DFT results

1. 3C-SiC, iron substituting for silicon (Fe_Si), charge state -1, 5 unpaired electrons, free-carrier scattering neglected, defect concentration 1 × 10²⁰ cm⁻³: HSE06 (partly with r²SCAN force constants) + T-matrix and Boltzmann transport (remark: the same calculation in r2SCAN missed its lab check on dopants that give free carriers; the defect's scattering is probably a little low; leaves out scattering by the defect's spin or reorientation; may not be converged in the phonon mesh) lattice thermal conductivity at 300 K with defect scattering from force-constant changes only 369 W/m-K